Q: What does r2SCAN+D3(BJ) give for monoclinic LuTaS<sub>2</sub>Se<sub>2</sub> [Pm] (with the lattice vectors of InTaS<sub>2</sub>Se<sub>2</sub>)?
A: The mean nearest-neighbour distance is 2.527 angstrom and the mean Lu-site bond distance (CN = 5) is 2.695 angstrom.

Task: estimate the PET-OMat-S (machine-learned potential) result for Hf2Nb2VN5 [I4/mmm].
Answer: C44 86.32 GPa, VRH Poisson's ratio 0.298, polycrystalline longitudinal elastic wave velocity v<sub>l</sub> 6.558 km/s, isotropic aggregate V<sub>S</sub> 3.517 km/s and Θ<sub>D</sub> (elastic) 526.4 K